Simulation summary

compound; space group; case; functional; remark; result
NaIn₂Br₃; C2/c, #15; C2 site ordering, fraction of unlike pairs = 56%; DFT (LDA); doubtful; hole mass (harmonic mean over directions) 0.783 m_e
C₈H₈I₄; P2₁/c, #14; +3% strain along [010], no Poisson relaxation; rVV10; -; "hole mass (harmonic mean over directions) 1.374 m_e; energy relative to the unstrained cell 0.845 meV/atom; uniaxial stress, positive in tension 0.582 GPa"
C6Br6; P21/c; -; r2SCAN+D3(BJ); -; hole mass (harmonic mean over directions) 1.368 m_e
Pb3Zn5S6Te2; P3m1; on the lattice of Cd3Zn5S6Te2; vdW-DF2; doubtful; hole mass (harmonic mean over directions) 0.339 m_e
C₇H₆Cl₄N₂O₂; Cc, #9; pressure: 2 GPa; HSE06+D3; doubtful: two programs disagree under rVV10; hole mass (harmonic mean over directions) 4.612 m_e
Sr2CaB6O12; R-3; on the lattice of Ba2CaB6O12; DFT (PBEsol); -; "hole mass (harmonic mean over directions) 2.786 m_e; median energy of the optical transitions 10.61 eV"
C3H5NSe2; P-1; on the lattice of C3H5NS2; r2SCAN+D3(BJ); -; hole mass (harmonic mean over directions) 0.860 m_e
InAl2Ga2Sb5; P1; -; DFT (PBEsol); -; "hole mass (harmonic mean over directions) 0.078 m_e; energy relative to the Imm2 order -0.474 meV/atom"